Calculated properties

Crystal, Symmetry, System, Method, Remark, Result
monoclinic HfO2, P21/c, "F on O's site next to interstitial H, charge -1, spin 1/2, on the O site with 3 Hf at a mean 2.08 Å, about C1 symmetry", DD-PBE0 on HSE06 geometries, this charge is never the stable one, net spin on all the F atoms 0.01 electrons; net spin on all the H atoms 0.00 electrons; net spin on all the Hf atoms 0.63 electrons; net spin on all the O atoms 0.36 electrons
quartz (O₂Si), "P3₂21, #154", "pair made of a Ge atom occupying a Si lattice site and interstitial F, 0 charge state, S = 1/2, symmetry close to C1", DD-PBE0 on HSE06 geometries, "HSE06, which gave the structure, may spread the hole too far", net spin on all the F atoms 0.19 electrons; net spin on all the Ge atoms -0.01 electrons; net spin on all the O atoms 0.83 electrons; net spin on all the Si atoms -0.01 electrons